ZrO2(-111) (monoclinic, hydroxylated, bridging OH at 4.5 nm⁻²), surface Zr atom (bonded to 6 O and H; 1.8 Å below the adsorbate-free surface's top heavy atom) beside intact adsorbed SiH2(NEt2)2, coverage = 0.75/nm2
functional: r2SCAN ΔSCF on r2SCAN+rVV10 geometries
remark: its lab check passed, but had no case like this; a bond of the surface opens; less sure for a transition metal in a compound
core-level Zr 3d5/2 binding-energy shift (relative to the substrate's own line): 0.09 eV
initial-state part of the Zr 3d5/2 shift (relative to the substrate's own line): 0.08 eV
final-state (screening) part of the Zr 3d5/2 shift (relative to the substrate's own line): 0.01 eV